formula & system & method & remark & d(Ge–Si) [Å] & min. Ge-Ge bond distance [Å] & maximum Ge–Ge bond length [Å] \\
\hline
p(2×2) asymmetric-dimer phase of clean Si$_{0.5}$Ge$_{0.5}$(100) & surface Ge atom (bonded to Si and 3 Ge; 1.5 Å below the surface's top heavy atom; one of 3 alike) & r2SCAN+rVV10 & one random arrangement of the alloy & 2.36 & 2.47 & 2.52 \\